First-principles data

Task: estimate the DFT-r2SCAN result for the Sc-Ti-Zn compound ScTi2Zn6 (#191) (lattice fixed to that of ScZr2Zn6).
Answer: electronic DOS in a window of about ±0.2 eV centered on the Fermi energy 0.750 states/eV per atom

Q: What does DFT-r2SCAN give for Cd5Zn (P-6m2) (on the lattice of Mg5Zn)?
A: The electronic DOS in a window of about ±0.2 eV centered on the Fermi energy is 0.353 states/eV per atom, the orientationally averaged unscreened plasma frequency is 8.151 eV, the in-plane Drude plasma frequency is 7.549 eV, the Drude plasma frequency for light polarized along c is 9.238 eV, the direction-averaged ρλ is 9.870 10⁻¹⁶ Ω m² and the resistivity–mean free path product in the basal plane is 10.94 10⁻¹⁶ Ω m².

Q: What does DFT (LDA) give for the Al-Pd compound AlPd2 (#139)?
A: The electronic DOS in a window of about ±0.2 eV centered on the Fermi energy is 0.370 states/eV per atom and the mean carrier speed at the Fermi energy is 7.019 10⁵ m/s.

Task: estimate the vdW-DF-cx result for the Ta-W compound Ta5W3 (#123).
Answer: electronic DOS in a window of about ±0.2 eV centered on the Fermi energy 0.892 states/eV per atom

Task: estimate the DFT-HSE06 result for Hf2S2SeTe (#156) (lattice fixed to that of Ti2S2SeTe).
Answer: electronic DOS in a window of about ±0.2 eV centered on the Fermi energy 0.207 states/eV per atom

Q: What does PBEsol+SOC give for the Cr-Co-Al compound CrCo2Al (#225) (+2% biaxial (001) strain at constant perpendicular cell length)?
A: The electronic DOS in a window of about ±0.2 eV centered on the Fermi energy is 1.071 states/eV per atom, the maximum spin magnetic moment on a single atom is 1.546 Bohr magnetons and the largest single-atom μ_orb (magnitude) is 0.016 Bohr magnetons.

Q: What does HISS give for Ta3W2Mo (P2/m)?
A: The electronic DOS in a window of about ±0.2 eV centered on the Fermi energy is 0.545 states/eV per atom.

Task: estimate the DFT-r2SCAN result for Ba2MgInZn2Ga4 (C222) (-1.5% biaxial strain in the (001) plane, other dimensions held) (remark: doubtful).
Answer: electronic DOS in a window of about ±0.2 eV centered on the Fermi energy 0.398 states/eV per atom

Q: What does revTPSS give for the W-Cu-Al compound W3Cu2Al3 (#156)?
A: The electronic DOS in a window of about ±0.2 eV centered on the Fermi energy is 0.579 states/eV per atom.

Task: estimate the DFT (LDA) result for the Zr-Ir-Pd-Al compound Zr3Ir2PdAl3 (#189).
Answer: electronic DOS in a window of about ±0.2 eV centered on the Fermi energy 0.457 states/eV per atom

Task: estimate the DFT-r2SCAN result for the Ir-Nb-V compound Ir4NbV3 (#139).
Answer: electronic DOS in a window of about ±0.2 eV centered on the Fermi energy 1.002 states/eV per atom

Task: estimate the DFT (LDA) result for the niobium cobalt ruthenium silicide NbCoRuSi2 (#119).
Answer: electronic DOS in a window of about ±0.2 eV centered on the Fermi energy 0.622 states/eV per atom